{"formula": "Al4GeO4", "sg": "Cmc21", "xc": "r2SCAN meta-GGA", "median energy of the optical transitions [eV]": 6.472}